DFT (PBEsol) gives the (101) facet of tetragonal RhLaBa$_{2}$ (P4/nmm) (4.0 Å thick film) a work function φ of 2.47 eV.

EAM (force field) predicts that WFePt2 (P4/mmm) has a polycrystalline shear modulus in the Voigt-Reuss-Hill approximation of 50.02 GPa, a VRH-averaged elastic modulus E of 138.3 GPa, an elastic stiffness c11 of 312.3 GPa, an elastic stiffness c12 of 111.5 GPa, an elastic stiffness c13 of 175.9 GPa and an elastic stiffness c33 of 224.6 GPa.